TaVWSi₆(1 1 0) slab (I4mm), 9.0 Å thick film; DFT-PBEsol; density of states within about 0.2 eV of the Fermi level 0.726 states/eV per atom
LaScSi₂O₇ (C2), neutral vacancy on the O sublattice (site 2 of 4), 33-atom host supercell, chemical potentials taken from the elemental phases; DFT-PBEsol (remark: doubtful: it includes the strain energy of another functional's geometry); defect formation energy 5.99 eV
Ti3GeO8 (P2); DFT-PBEsol; highest zone-centre vibration of the computed cell 793.6 cm⁻¹; energy of mixing from GeO2 and TiO2 in the Pbcn structure 8.003 meV/atom
Ni₂B (dinickel boride) (I4/mcm), Zn incorporated on the Ni sublattice, on 1 of 16 sublattice sites; DFT-r2SCAN; density of states within about 0.4 eV of the Fermi level 0.556 states/eV per atom